With EAM (force field), we obtain for the AlCu(11-20) surface [P-6m2] (12.4 Å film) a specific surface energy of 1.4 J/m^2.

Calculations on the FeCo2(001) surface [I4/mmm] (5.3 Å film) with DFT (PBEsol) yield a specific surface energy of 3.0 J/m^2.

With r²SCAN+D3(BJ)-ATM, we obtain for the TiMoAl6(010) surface [C2/m] (5.7 Å film) (remark: doubtful: it includes the strain energy of another functional's geometry) a specific surface energy of 2.2 J/m^2.

With r2SCAN meta-GGA, we obtain for the tetragonal Bi2Pd(100) surface (6.7 Å film) (remark: doubtful: it includes the strain energy of another functional's geometry) a specific surface energy of 0.6 J/m^2.

Calculations on the lithium metatitanate(010) surface [Immm] (5.9 Å film) with MACE-MPA-0 (machine-learned potential) yield a specific surface energy of 0.8 J/m^2.

Calculations on the ordered HgSe0.4Te0.6(100) surface [Imm2] (4.6 Å film) with revPBE+D3 (remark: doubtful: it includes the strain energy of another functional's geometry) yield a specific surface energy of 0.3 J/m^2.

With r2SCAN meta-GGA, we obtain for the ordered Ta0.5Nb0.5C(11-20) surface [P-6m2] (6.0 Å film) (remark: doubtful: it includes the strain energy of another functional's geometry) a specific surface energy of 2.7 J/m^2.

With r2SCAN meta-GGA, we obtain for the (010) surface of marcasite-type FeSe2 [Pnnm] (11.6 Å film) (remark: doubtful) a specific surface energy of 1.1 J/m^2.

With DFT (PBE), we obtain for the SnPbGe2(11-20) surface [P3m1] (8.9 Å film) a specific surface energy of 0.5 J/m^2.

With PET-OMat-S (machine-learned potential), we obtain for the D022-TiGa3(100) surface (9.5 Å film) a specific surface energy of 1.4 J/m^2.

Calculations on the IrGe(010) surface [Pnma] (5.3 Å film) with MACE-MPA-0 (machine-learned potential) yield a specific surface energy of 1.5 J/m^2.

Calculations on the B2 cobalt monoaluminide(110) surface [Pm-3m] (8.1 Å film) with DFT-LDA (remark: doubtful: it includes the strain energy of another functional's geometry) yield a specific surface energy of 2.7 J/m^2.

Calculations on the TiHfCN(11-20) surface [R3m] (9.4 Å film) with DFT (PBE) (remark: doubtful: it includes the strain energy of another functional's geometry) yield a specific surface energy of 3.2 J/m^2.

Calculations on the (100) surface of Pb5S4Se [C2/m] (18.5 Å film) with DFT-LDA (remark: doubtful: it includes the strain energy of another functional's geometry) yield a specific surface energy of 0.5 J/m^2.

Calculations on the SnPbSTe(010) surface [Cm] (4.4 Å film) with WC (remark: doubtful: it includes the strain energy of another functional's geometry) yield a specific surface energy of 0.2 J/m^2.

Calculations on the (11-20) surface of Sn2Si3C4Ge [R3m] (6.8 Å film) with MACE-MPA-0 (machine-learned potential) yield a specific surface energy of 1.0 J/m^2.